DFT results

ordered Rb0.5Na0.5InTe2 (#97) by r2SCAN+rVV10 → K 22 GPa, G-modulus 13 GPa, modulus of elasticity 32 GPa